{"compound": "UO3 (uranium(VI) oxide)", "space_group": "Pnma, #62", "method": "r²SCAN", "modulus of rigidity (G) [GPa]": 39, "E [GPa]": 99}